Simulation summary

| compound | symmetry | system | functional | remark | change in the rigid work of separation per Hf atom (from the pure crystal's) [eV] | peak traction (in rigid separation, estimated at r2SCAN's peak opening) [GPa] | relative change in the peak traction (from the pure crystal's, estimated at r2SCAN's peak opening) [%] |
|---|---|---|---|---|---|---|---|
| copper | Fm-3m | decohesion at a (100) layer of hafnium atoms substituting for copper, Γ_Hf = 3.92 nm⁻² (1 per 4 primitive 2D cells), cell charge q = 0, cleaved between atomic planes spaced by 1.79 Å | RPBE on rescaled r2SCAN geometries | not checked against measurements | 0.47 | 19.0 | 4.3 |